{"compound": "ordered CsZnSb0.5P0.5", "space_group": "#187", "method": "DFT (r2SCAN)", "remark": "doubtful: the gap is so narrow that the bands may be crossed or inverted", "calculated smallest direct gap [eV]": 0.030}
{"compound": "ZrS2I2", "space_group": "P-1", "system": "+1% biaxial strain in the (001) plane", "method": "ωB97X", "calculated smallest direct gap [eV]": 6.841}
{"compound": "Pb3In4O9", "space_group": "R32", "method": "hybrid DFT (HSE06)", "calculated smallest direct gap [eV]": 3.147}
{"compound": "tricalcium dinitride", "space_group": "#164", "measured": "Ca3N2 (α, anti-bixbyite, Ia-3): band gap 1.55 eV", "method": "r²SCAN+D3(BJ)-ATM", "calculated smallest direct gap [eV]": 2.587}